Computed values

| formula | space group | method | dense L/S contrast of the mask [%] | reticle-induced offset in best focus between two pitches [nm] |
|---|---|---|---|---|
| SnGe | F-43m | Meep, on r2SCAN | 92.1 | 16.3 |